Simulation summary

compound & space group & system & theory & remark & result \\
\hline
gas-phase dissociative ionization e⁻ + Ti(SiMe3)(OMe)3 → Ti(OMe)3⁺ + SiMe3 + 2 e⁻ & - & - & B2GP-PLYP-D3(BJ)//ωB97X-D3(BJ) & not checked against measurements & thermochemical threshold E$_{th}$(0 K) 8.60 eV \\
surface reaction SiHCl$_3$_ad → SiHCl$_2$_ad + Cl_ad on Si-precovered, Si-terminated C54-TiSi$_2$(111) (8.8 Si_ad nm⁻²) & - & 1.36 nm² cell & harmonic transition-state theory on optB88-vdW//rev-vdW-DF2 & the same calculation in rev-vdW-DF2 missed its lab check on clean surfaces' barriers & base-10 logarithm of the forward reaction rate constant in s⁻¹ at 200 °C 2.7; base-10 logarithm of the forward reaction rate constant in s⁻¹ at 300 °C 4.3; base-10 logarithm of the forward reaction rate constant in s⁻¹ at 400 °C 5.5; lg(k$_{rev}$/s⁻¹) at 300 °C, site-normalised, unit coverages 0.7; log10 of the reactive sticking coefficient at 300 °C -7.7 \\
gallium monophosphide (GaP) & - & gallium-on-phosphorus antisite defect (GaP), net spin 1 μB at charge -1 and 0 μB at charge -2 & HISS + one-dimensional multiphonon theory with HSE06 coupling & other routes probably dominate; such values missed their lab check badly, and real capture can be far faster & σ$_n$ (direct multiphonon, 300 K, q = -1) 7.9e-23 cm² \\
4H-SiC & P63mc & F on C's site next to Ti on Si's site, 4H polytype, charge 0, spin 1/2, on the hexagonal site of Si and the quasi-cubic site of C, about Cs symmetry, nucleus: Ti with 3 C at 1.99 to 2.08 Å and 1 F at 2.02 Å, part of the defect and with the most spin & DD-PBE0 on HSE06 geometries & transition-metal guests' couplings missed their lab check; much of the isotropic part may be the PAW potential's error; the orbital term is left out, and may be large & ⁴⁷Ti isotropic hyperfine coupling constant 11.5 MHz \\
HfO$_2$(001) (monoclinic, clean surface) & - & O atom (bonded to H and O; donating an H bond to O) of intact adsorbed H2O2, coverage 0.95 per nm² & HSE06 ΔSCF on r²SCAN+rVV10 geometries & not checked against measurements; the surface is metastable, as it has a lower form; at best metastable, as a reacted form is lower; a bond of the surface opens; less sure, as electrons probably drifted into a level that the hole pulls down & BE(O 1s) − BE(O 1s of O bonded to H and O in gaseous H$_2$O$_2$) -1.36 eV \\
indium monophosphide (InP) & - & magnesium–nitrogen defect pair (MgIn–NP), in its lowest form at each charge & DFT-HSE06 & - & hydrostatic strain-induced shift in formation energy for charge state q = -1 at ΔV/V = -1.5%, with E$_F$ at the valence band maximum -199 meV; hydrostatic strain-induced shift in formation energy for charge state q = -1 at ΔV/V = +1.5%, with E$_F$ at the valence band maximum 188 meV; E$_f$(ε) − E$_f$(0) for charge state q = -1 with E$_F$ at the VBM, biaxial strain ε = -2% in the (001) plane, most favorable orientation -330 meV; E$_f$(ε) − E$_f$(0) for charge state q = -1 with E$_F$ at the VBM, biaxial strain ε = +2% in the (001) plane, most favorable orientation 98 meV; strain-induced shift in formation energy for the lowest-energy defect orientation, uniaxial stress along [110], -1% strain, q = -1, E$_F$ = E$_{VBM}$ -114 meV; strain-induced shift in formation energy for the lowest-energy defect orientation, uniaxial stress along [110], +1% strain, q = -1, E$_F$ = E$_{VBM}$ 24 meV \\
a-InGaZnO (In:Ga:Zn = 3:2:1) & - & Ga atom (bonded to 4 O; 3.77 Å from the defect) at interstitial H (charge -1; as a hydroxyl; nearest metals Ga at 2.6 Å, In at 2.7 Å, In at 2.8 Å, In at 3.0 Å and In at 3.4 Å) & LAK on r²SCAN geometries & such values missed their lab check; a learned potential made the glass; it may ionize in a larger cell; metals trap two of the electrons, and in HSE06 such forms are almost never as stable as charge +1 & gallium-71 quadrupolar coupling C_Q 15.4 MHz \\
surface reaction H$_2$O$_2$_ads → OOH_ads + H_ads on Ir(111) with 7.8 × 10¹⁴ cm⁻² of preadsorbed CO & - & 1.03 nm² cell & harmonic transition-state theory on rev-vdW-DF2 & this method missed its lab check on clean surfaces' barriers; the layer rearranges into a higher form than its reference, and a lower one may exist & base-10 logarithm of the forward reaction rate constant in s⁻¹ at 200 °C 9.1; base-10 logarithm of the forward reaction rate constant in s⁻¹ at 300 °C 9.8; base-10 logarithm of the forward reaction rate constant in s⁻¹ at 400 °C 10.3 \\